Simulation summary

orthorhombic barium digermanate (Cmce), (001) face; r²SCAN; semilocal electron affinity 2.18 eV; semilocal ionisation energy 5.01 eV
hexagonal RbZnF3 (P63/mmc), (10-10) surface; r²SCAN; semilocal electron affinity 1.70 eV; semilocal ionisation energy 6.74 eV
trigonal mercury telluride (P3_221), (10-10) face; r²SCAN+rVV10; semilocal electron affinity 4.33 eV; semilocal ionisation energy 4.96 eV; vs lab value: HgTe (F-43m): electron affinity 5.5 eV, ionisation energy 5.5 eV (photoelectric threshold)
orthorhombic copper(II) chromate (Pnma), (021) face; r²SCAN+rVV10; semilocal electron affinity 6.46 eV; semilocal ionisation energy 7.38 eV
orthorhombic LaAcN2 (Pna2_1), (010) face; r²SCAN+rVV10; semilocal electron affinity 1.10 eV; semilocal ionisation energy 1.88 eV
La4Nd2O9 (C2/m), (20-1) surface; r²SCAN (remark: 4f levels left out); semilocal electron affinity 1.90 eV; semilocal ionisation energy 5.73 eV
tetragonal HgZn15Ga2Al2S16Cl12 (P-4), (001) face; r²SCAN+rVV10; semilocal electron affinity 4.79 eV; semilocal ionisation energy 7.22 eV
La4Y2O9 (C2/m), (20-1) surface; r²SCAN (remark: edges about 0.5 eV higher on a face of like energy); semilocal electron affinity 1.51 eV; semilocal ionisation energy 5.86 eV
monoclinic beryllium diphosphide (C2/c), (11-1) face; r²SCAN+rVV10; semilocal electron affinity 4.09 eV; semilocal ionisation energy 5.10 eV
tetragonal NaLiAc2O2Te2 (P4/nmm), (001) face; r²SCAN+rVV10; semilocal electron affinity 1.12 eV; semilocal ionisation energy 3.78 eV
monoclinic iridium pernitride (P2_1/c), (001) face; r²SCAN+rVV10; semilocal electron affinity 4.55 eV; semilocal ionisation energy 5.08 eV
rhombohedral Na2Th8(CN2)5N8 (R-3m), (0001) face; r²SCAN; semilocal electron affinity -0.16 eV; semilocal ionisation energy 2.00 eV
10H-silicon carbide (P3m1), (11-20) face; r²SCAN+rVV10; semilocal electron affinity 3.28 eV; semilocal ionisation energy 5.98 eV; vs lab value: SiC (6H, P63mc): electron affinity 3.3 eV; SiC (phase not stated): ionisation energy 6.5 eV (approximate value)
monoclinic Li5V4O12F (P2_1/c), (102) face; r²SCAN+rVV10 (remark: the crystal distorts in a learned potential); semilocal electron affinity 4.99 eV; semilocal ionisation energy 7.86 eV
Hg2InGa2AlS8 (P2), (100) surface; r²SCAN+rVV10 (remark: about 0.7 eV less on a face of like energy); semilocal electron affinity 4.91 eV; semilocal ionisation energy 7.09 eV
orthorhombic strontium tellurate (Pbcn), (010) face; r²SCAN+rVV10 (remark: about 1.4 eV more on a face of like energy); semilocal electron affinity 2.70 eV; semilocal ionisation energy 5.92 eV
orthorhombic ScGaO3 (Pna2_1), (010) face; r²SCAN (remark: a learned potential puts a cut that couldn't be used 0.30 J/m² lower); semilocal electron affinity 3.69 eV; semilocal ionisation energy 7.97 eV
triclinic Na2Ba4O5 (P-1), (211) face; r²SCAN+rVV10; semilocal electron affinity 0.07 eV; semilocal ionisation energy 3.22 eV
orthorhombic SiAsS (P222_1), (010) face; r²SCAN+rVV10; semilocal electron affinity 3.65 eV; semilocal ionisation energy 5.92 eV
tetragonal LaAlN2 (I-42d), (110) face; r²SCAN+rVV10 (remark: about 1.0 eV less on a face of like energy); semilocal electron affinity 0.76 eV; semilocal ionisation energy 3.31 eV
tetragonal CaPb2MgTe2O12 (I4_1md), (110) face; r²SCAN+rVV10; semilocal electron affinity 7.14 eV; semilocal ionisation energy 7.94 eV
monoclinic RbLi2Sc3O6 (P2/m), (20-1) face; r²SCAN+rVV10 (remark: a learned potential puts a cut that couldn't be used 0.32 J/m² lower); semilocal electron affinity 0.78 eV; semilocal ionisation energy 4.78 eV
K6MgTa2(PO4)6 (R-3), (0001) surface; r²SCAN+rVV10; semilocal electron affinity 1.42 eV; semilocal ionisation energy 5.56 eV
triclinic BiGaHf2Ti4O16 (P-1), (010) face; r²SCAN+rVV10; semilocal electron affinity 5.59 eV; semilocal ionisation energy 8.07 eV
monoclinic ordered Ba0.75Sr0.25O2 (P2/c), (100) face; r²SCAN+rVV10; semilocal electron affinity 1.83 eV; semilocal ionisation energy 4.54 eV
tetragonal ordered In0.5Al0.5P (P-4m2), (100) face; r²SCAN+rVV10; semilocal electron affinity 3.76 eV; semilocal ionisation energy 5.61 eV
beta-silicon nitride (P6_3/m), (11-20) face; r²SCAN+rVV10; semilocal electron affinity 1.12 eV; semilocal ionisation energy 6.09 eV; vs lab value: Si3N4 (amorphous): electron affinity 2.1 eV
tetragonal Cu2InBS4 (I-4), (101) face; r²SCAN+rVV10; semilocal electron affinity 3.92 eV; semilocal ionisation energy 5.51 eV
tetragonal YBiO4 (P42_12), (201) face; r²SCAN+rVV10; semilocal electron affinity 5.88 eV; semilocal ionisation energy 7.45 eV
rhombohedral Zn2Ni(BF4)2F6 (R-3), (0001) face; r²SCAN+rVV10; semilocal electron affinity 9.26 eV; semilocal ionisation energy 11.17 eV
α-zinc diphosphide, (001) face; r²SCAN+rVV10; semilocal electron affinity 3.53 eV; semilocal ionisation energy 5.12 eV
monoclinic RbTaNb2O8 (C2/c), (100) face; r²SCAN+rVV10; semilocal electron affinity -0.27 eV; semilocal ionisation energy 3.64 eV